Computed values

TaVO5 (Pmm2, No. 25), [010]–[001] shear strain: +1.5% by LDA => mean electron effective mass 2.04 electron masses